Simulation summary

[G0W0@ωB97X-D3(BJ)//ωB97X-D3(BJ)] gaseous SiCl2(PMe3), name: dichloro(trimethylphosphine)silicon: ionization energy of occupied level 1, counted from the highest, degenerate levels grouped = 7.9 eV, ionization energy of occupied level 2, counted from the highest, degenerate levels grouped = 10.3 eV, ionization energy of occupied level 3, counted from the highest, degenerate levels grouped = 10.6 eV, ionization energy of occupied level 4, counted from the highest, degenerate levels grouped = 11.0 eV, ionization energy of occupied level 5, counted from the highest, degenerate levels grouped = 11.7 eV, ionization energy of occupied level 6, counted from the highest, degenerate levels grouped = 12.2 eV
[harmonic transition-state theory on r2SCAN+rVV10//rev-vdW-DF2] the reaction (CH3)2NNH2* → CH3N(CH2)NH2* + H* on Mo(110) precovered with 10.7 O per nm², 1.12 nm² cell (remark: the same calculation in rev-vdW-DF2 missed its lab check on clean surfaces' barriers; the layer rearranges into a higher form than its reference, and a lower one may exist; the layer has a lower arrangement that the search missed; the barrier may be too high, as the path starts above the reactants' lowest state; may be too fast, as any rise to the separated fragments isn't counted): lg(k_fwd/s⁻¹) at 200 °C = -3.0, lg(k_fwd/s⁻¹) at 300 °C = -0.2, lg(k_fwd/s⁻¹) at 400 °C = 1.7
[LAK on r2SCAN geometries] GaAs (F-43m) with Hf replacing 3.12% of the Ga atoms (6.9×10²⁰ cm⁻³), neutral dopants in a periodic supercell, undoped r2SCAN lattice parameters, without SOC (remark: not checked against measurements): energy separation of the L valley from the lowest conduction band minimum in the undoped crystal = 0.269 eV, dopant-induced change in the L-valley offset from the conduction band edge = -0.006 eV
[PBEsol ΔSCF on r2SCAN+rVV10 geometries] Cu(111) (clean surface), Si atom (in SiH2; bonded to 2 H, and to 3 Cu of the surface) of the adsorbed product of the step SiH3* → SiH2* + H* (earlier: SiH4 dissociates at its bond to H), areal coverage of 1.14 per square nanometer (remark: its lab check passed, but had no case like this; the product may have lower forms): Si 2p3/2 binding energy (referenced to the Fermi level, calibrated to one measured line) = 99.34 eV
[r2SCAN on HSE06 geometries] anatase titania, N-for-O substitution complexed with a N-for-O substitution, charge -1, spin 1/2, about C1 symmetry, nucleus: O with 3 Ti at 1.93 to 1.99 Å, 2.76 Å from the atom with the most spin (remark: this charge is never the stable one): ¹⁷O quadrupole coupling constant = -0.83 MHz, Voronoi atomic spin population ρ = 0.034 electrons
[harmonic transition-state theory on rev-vdW-DF2] reaction ScCp3* → Sc(cyclo[CCHCHCHCH])Cp2* + H* on Al/Sc-terminated Al3Sc(111) precovered with 3.4 C2H5 per nm², 2.03 nm² surface supercell (remark: this method missed its lab check on clean surfaces' barriers; the surface itself rearranges; the layer rearranges into a higher form than its reference, and a lower one may exist; any barrier to entering the layer is left out; may be too fast, as any rise to the separated fragments isn't counted): log10 of the probability of reaction per impinging gas molecule at 300 °C, provided the layer does not block it = -4.4
[RPBE ΔSCF on r2SCAN+rVV10 geometries] Co(0001) (clean surface), surface Co atom (bonded to 9 Co, and to Ta of the adsorbate; 0.2 Å below the adsorbate-free surface's top heavy atom) beside the adsorbed product of the step TaCl5 → TaCl4* + Cl*, areal coverage of 1.19 per square nanometer (remark: its lab check passed, but had no case like this; its calibration, in a metal, may not carry over; the product may have lower forms; about the mean of a spin-split line): Co 2p3/2 binding energy (referenced to the Fermi level, calibrated to one measured line) = 778.62 eV
[PBEsol] cubic W (wolfram) in #229, V solute substituting for W at the 71° mixed dislocation with Burgers vector 1/2⟨111⟩, Burgers vector b = 1/2⟨111⟩, ξ = ⟨111⟩, glide on (110), linear defect density of 1 per 8.2 Å: V nearest-neighbour distance at the dislocation core = 2.42 angstrom, Loewdin partial charge of the vanadium atom at the dislocation core = 0.28 e, distance from the dislocation core center to the most stable site = 1.3 angstrom, ΔV/V (Voronoi) of its most favorable site in the clean core = -3.1 %